{"formula": "clean Co(0001)", "case": "surface Co atom (bonded to 9 Co, and to Si and Cl of the adsorbate; 0.2 Å above the adsorbate-free surface's top heavy atom) beside reacted SiCl4 (split into Cl2Si (on Co) and 2 × Cl (on Co)), coverage 1.19 per nm²", "xc": "RPBE ΔSCF on r²SCAN+rVV10 geometries", "remark": "its lab check passed, but had no case like this; other products may be lower; about the mean of a spin-split line", "Co 2p3/2 chemical shift referenced to the substrate's own Co 2p3/2 line [eV]": -0.17}
{"formula": "bare CoSi2(111), ending in a Si-Co-Si trilayer", "case": "surface Co atom (bonded to 7 Si, and to S of the adsorbate; 0.2 Å below the adsorbate-free surface's top heavy atom) beside intact adsorbed SOCl2, coverage 0.91 per nm²", "xc": "RPBE ΔSCF on r²SCAN+rVV10 geometries", "remark": "its lab check passed, but had no case like this; at best metastable, as a reacted form is lower", "Co 2p3/2 chemical shift referenced to the substrate's own Co 2p3/2 line [eV]": 0.09}